Q: What does HISS give for F-decorated O vacancy near the interface of amorphous SiO2 on amorphous InGaZnO4 (interface model 2) (1.7 Å into the amorphous SiO2 from interface 1) (remark: one site in one model; a nearby site is lower; a lower state of another sort isn't counted; includes a wider rearrangement of the stack; the same calculation in HSE06 missed its lab check)?
A: The (+1/-1) charge transition level above the VBM of amorphous InGaZnO4 is 3.35 eV.